tantalum dioxyfluoride (space group Pc) was studied in r2SCAN+rVV10, where its calculated band gap equals 4.52 eV. In the lab, TaO2F (Pm-3m) shows an optical gap of 4.1 eV (powder, diffuse reflectance). Within GW (G0W0@r2SCAN), ordered In₀.₅Ga₀.₅Se (space group R3m) is found to have a calculated band gap of 1.55 eV.